- AlCCr2 MAX phase (space group P63/mmc, No. 194): anisotropic Eliashberg theory in PBEsol superconducting critical temperature T_c (anisotropic Migdal–Eliashberg) 0.0 K